Sn₃Ge₃N₈ (R3) by GGA-PBE => mean electron effective mass 0.12 m_e
cubic BaZrO3 (Pm-3m), -0.8% uniaxial strain along [110] by vdW-DF-cx => mean electron effective mass 0.48 m_e
LaBiAl₂O₆ (R32) by r²SCAN => mean electron effective mass 0.33 m_e
LiNbS₃ (R3̄), uniaxially strained by +1.5% along [11̄00] by WC (remark: doubtful) => mean electron effective mass 0.89 m_e
wurtzite-derived ZnSiN₂, +6.75% shear, axes [010] and [001] by GGA-PBE => mean electron effective mass 0.32 m_e
HfTi₃O₈ (Cm), +1% (100) biaxial strain by GFN1-xTB (tight binding) => mean electron effective mass 2.77 m_e
ZrGeSi2O8 (Imm2) by MS2 => mean electron effective mass 0.41 m_e
GeSi₂O₆ (C222) by optB88-vdW => mean electron effective mass 0.54 m_e
4H-SiC (P6₃mc), -1.5% (101̄0) biaxial strain by GGA-PBE => mean electron effective mass 0.35 m_e; vs expt.: unstrained SiC (4H, P63mc): electron mass = 0.36 m_e (conductivity)
GeSn₅O₆ (Cm) by GGA-PBE => mean electron effective mass 0.31 m_e
TiSiO4 (Pmn21) by GGA-PBE => mean electron effective mass 1.17 m_e
KInF4 (I-4m2) by r²SCAN => mean electron effective mass 0.76 m_e